Compound, Symmetry, Theory, Remark, Highest-frequency Γ mode without LO–TO splitting [1/cm]
Al2AsSb, R3m, GGA-PBEsol, without LO-TO splitting, 355